{"compound": "CdPb3SSe3", "space_group": "Immm, orthorhombic", "system": "Imm2 ordering, 42% unlike pairs", "method": "HSE", "remark": "doubtful: it includes the strain energy of another functional's geometry", "relative energy E_rel (reference: Amm2 ordering) [meV atom⁻¹]": 4.734}
{"compound": "B2NP", "space_group": "Cmm2, orthorhombic", "system": "Pmm2 ordering, 67% unlike pairs", "method": "B3PW91", "remark": "doubtful: it includes the strain energy of another functional's geometry", "relative energy E_rel (reference: Amm2 ordering) [meV atom⁻¹]": 3.554}
{"compound": "AlGa2InMn2", "space_group": "Pmm2, orthorhombic", "system": "Pmm2 ordering, 0% unlike pairs", "method": "PET-OMat-S (machine-learned potential)", "relative energy E_rel (reference: Amm2 ordering) [meV atom⁻¹]": -3.489}
{"compound": "Co5MoRuW", "space_group": "C2, monoclinic", "method": "HSE", "remark": "doubtful: it includes the strain energy of another functional's geometry", "relative energy E_rel (reference: Amm2 ordering) [meV atom⁻¹]": -1.799}
{"compound": "Cd2HgSe4Zn", "space_group": "Ima2, orthorhombic", "method": "GGA-PBEsol", "relative energy E_rel (reference: Amm2 ordering) [meV atom⁻¹]": -1.412}
{"compound": "C4HfSi3", "space_group": "Amm2, orthorhombic", "system": "Pm ordering", "method": "PET-OMat-S (machine-learned potential)", "relative energy E_rel (reference: Amm2 ordering) [meV atom⁻¹]": 0.000}
{"compound": "B2NbW", "space_group": "P1, triclinic", "system": "P1 ordering, 55% unlike pairs", "method": "PET-OMAD-S (machine-learned potential)", "relative energy E_rel (reference: Amm2 ordering) [meV atom⁻¹]": 4.766}
{"compound": "Cd2Hg2SeTe3", "space_group": "Ima2, orthorhombic", "method": "GGA-PBEsol", "relative energy E_rel (reference: Amm2 ordering) [meV atom⁻¹]": 5.472}
{"compound": "Br4ClIZr2", "space_group": "Cm, monoclinic", "system": "Cm ordering, 67% unlike pairs", "method": "r2SCAN+D3(BJ)", "relative energy E_rel (reference: Amm2 ordering) [meV atom⁻¹]": 1.317}
{"compound": "B2MoV", "space_group": "P-1, triclinic", "method": "GAM", "remark": "doubtful: it includes the strain energy of another functional's geometry", "relative energy E_rel (reference: Amm2 ordering) [meV atom⁻¹]": 20.23}
{"compound": "GeNb4Si3W2", "space_group": "Imma, orthorhombic", "method": "r2SCAN+SOC", "remark": "doubtful: it includes the strain energy of another functional's geometry", "relative energy E_rel (reference: Amm2 ordering) [meV atom⁻¹]": 2.591}
{"compound": "WMoRu5Ir", "space_group": "C2", "method": "MACE-MPA-0 (machine-learned potential)", "relative energy E_rel (reference: Amm2 ordering) [meV atom⁻¹]": 1.778}
{"compound": "As2LiPdSr2", "space_group": "Pmma, orthorhombic", "method": "GGA-PBEsol", "remark": "doubtful", "relative energy E_rel (reference: Amm2 ordering) [meV atom⁻¹]": 23.21}
{"compound": "GeMo2Nb4Si3", "space_group": "Cm, monoclinic", "method": "HSE", "remark": "doubtful: it includes the strain energy of another functional's geometry", "relative energy E_rel (reference: Amm2 ordering) [meV atom⁻¹]": 1.415}
{"compound": "KTlInF7", "space_group": "Immm", "system": "Imm2 order with 100% unlike pairs", "method": "r²SCAN", "relative energy E_rel (reference: Amm2 ordering) [meV atom⁻¹]": -2.513}
{"compound": "Sb3Sc3TeY", "space_group": "Imma, orthorhombic", "method": "OFR2", "remark": "doubtful: it includes the strain energy of another functional's geometry", "relative energy E_rel (reference: Amm2 ordering) [meV atom⁻¹]": 14.62}
{"compound": "As3BiGa4", "space_group": "P-43m, cubic", "method": "GGA-PBEsol", "relative energy E_rel (reference: Amm2 ordering) [meV atom⁻¹]": -3.801}
{"compound": "NaLi2Ba3SbBi2", "space_group": "Cm", "method": "r²SCAN", "remark": "doubtful: it includes the strain energy of another functional's geometry", "relative energy E_rel (reference: Amm2 ordering) [meV atom⁻¹]": 2.471}
{"compound": "AgLaSrZn", "space_group": "Pm, monoclinic", "system": "Pm ordering, 75% unlike pairs", "method": "HSE", "remark": "doubtful: it includes the strain energy of another functional's geometry", "relative energy E_rel (reference: Amm2 ordering) [meV atom⁻¹]": -4.966}
{"compound": "PbSnTe2", "space_group": "P1, triclinic", "method": "HSE", "remark": "doubtful: it includes the strain energy of another functional's geometry", "relative energy E_rel (reference: Amm2 ordering) [meV atom⁻¹]": -0.402}
{"compound": "ordered Mg3Si0.5Ge1.5", "space_group": "Imma, orthorhombic", "method": "WC", "remark": "doubtful: it includes the strain energy of another functional's geometry", "relative energy E_rel (reference: Amm2 ordering) [meV atom⁻¹]": 0.521}
{"compound": "Co4Ir2TaV3", "space_group": "Cmmm, orthorhombic", "method": "SevenNet-0 (machine-learned potential)", "remark": "doubtful: the cells may differ in a second way, such as a distortion that only some of them made, so their differences needn't come from the stated change", "relative energy E_rel (reference: Amm2 ordering) [meV atom⁻¹]": -54.15}
{"compound": "As2GaIn3P2", "space_group": "Cmm2, orthorhombic", "method": "HSE", "relative energy E_rel (reference: Amm2 ordering) [meV atom⁻¹]": -7.003}
{"compound": "CaY2Au2AgIn3", "space_group": "Cm", "method": "BEEF-vdW", "remark": "doubtful: it includes the strain energy of another functional's geometry", "relative energy E_rel (reference: Amm2 ordering) [meV atom⁻¹]": -2.881}
{"compound": "Ir2Pd3RuSi3", "space_group": "Cm, monoclinic", "method": "HSE", "remark": "doubtful: it includes the strain energy of another functional's geometry", "relative energy E_rel (reference: Amm2 ordering) [meV atom⁻¹]": 0.305}
{"compound": "Hg3PbTe4", "space_group": "Amm2, orthorhombic", "system": "Imm2 ordering", "method": "HSE", "remark": "doubtful: it includes the strain energy of another functional's geometry", "relative energy E_rel (reference: Amm2 ordering) [meV atom⁻¹]": -0.067}
{"compound": "GaInN4Sc2", "space_group": "Pm, monoclinic", "method": "HSE", "relative energy E_rel (reference: Amm2 ordering) [meV atom⁻¹]": -13.12}
{"compound": "F7GaRbSc", "space_group": "Immm, orthorhombic", "method": "vdW-DF2", "remark": "doubtful: it includes the strain energy of another functional's geometry", "relative energy E_rel (reference: Amm2 ordering) [meV atom⁻¹]": -7.933}
{"compound": "B2NbV", "space_group": "P2_1/m, monoclinic", "system": "P21/m ordering, 60% unlike pairs", "method": "RPA@r2SCAN", "relative energy E_rel (reference: Amm2 ordering) [meV atom⁻¹]": 13.57}
{"compound": "Al3HfNiPt2Zr2", "space_group": "Cm, monoclinic", "method": "GGA-PBEsol", "remark": "doubtful: the cells may differ in a second way, such as a distortion that only some of them made, so their differences needn't come from the stated change", "relative energy E_rel (reference: Amm2 ordering) [meV atom⁻¹]": -11.30}
{"compound": "W2Ru4IrPt", "space_group": "P1", "method": "HISS", "remark": "doubtful: it includes the strain energy of another functional's geometry", "relative energy E_rel (reference: Amm2 ordering) [meV atom⁻¹]": -3.727}
{"compound": "Al3As2GaP2", "space_group": "C2, monoclinic", "method": "GFN1-xTB (tight binding)", "relative energy E_rel (reference: Amm2 ordering) [meV atom⁻¹]": 0.270}